Simulation summary

[PBEsol on r2SCAN+rVV10 geometries] vacuum-separated Hf0.5Zr0.5O2 (100) slab containing 8 cation planes and constructed from the tetragonal structure (space group P42/nmc), bare slab with cations ordered in alternating Hf and Zr planes, Miller indices for a 3.6 × 3.6 × 5.2 Å cell (remark: not checked against measurements): polymorph energy of the bulk from which the slab was cut, measured from the monoclinic (P21/c) bulk = 106.7 meV per cation
[one-shot HSE06 on r2SCAN+rVV10 orbitals and geometries] freestanding ZrO2 membrane with (101) faces and 8 cation layers, derived from the polar oIII polymorph (Pca2_1), P ∥ c, 3 H2O(ads) per face, 37 Å² cell (remark: not checked against measurements): polymorph energy of the bulk from which the slab was cut, measured from the monoclinic (P21/c) bulk = 62.4 meV per cation
[one-shot HSE06 on r2SCAN+rVV10 orbitals and geometries] freestanding HfO2 membrane with (111) faces and 5 cation layers, derived from the polar oIII polymorph (Pca2_1), bulk P ∥ c, 1×2 cell, 3 × [F⁻(ads) on the +P face, substitutional F_O on the −P face] per 90 Å² cell (remark: not checked against measurements): polymorph energy of the bulk from which the slab was cut, measured from the monoclinic (P21/c) bulk = 71.9 meV per cation, IE shift vs. bare film (from bulk Ev, avg. of both faces) = -0.40 eV